DFT results

| Crystal | Space group | Case | Functional | Largest single-atom E_kin excluding the struck atom, following a recoil of 17.2 eV [eV] |
|---|---|---|---|---|
| cubic silicon | Fd3̄m | knocked-on silicon atom, T = 0 K, 144 atoms, CN = 4 (Si), initial velocity along [-1 -0.32 -0.49], 54° off the PKA→bonded neighbor vector, impact parameter b = 0.6 Å to Si 4.5 Å ahead | r2SCAN molecular dynamics | 2.9 |